First-principles data

| Compound | Space group | System | Functional | Result |
|---|---|---|---|---|
| tungsten(III) oxide | No. 167 | - | r2SCAN+U | density 11.84 g/cm³ |
| Ti3Nb2Sb | P321 | - | r2SCAN | density 7.00 g/cm³; energy above competing phases 4 meV/atom; cohesive energy 5.20 eV/atom; states at Fermi level 1.00 per eV per atom |
| GeTeSe | P21/c | - | r2SCAN+rVV10 | volume 30.3 Å³ per atom |
| Tm5ZrMnCo9Si2 | R3m | no spin | r2SCAN | volume 14.2 Å³ per atom |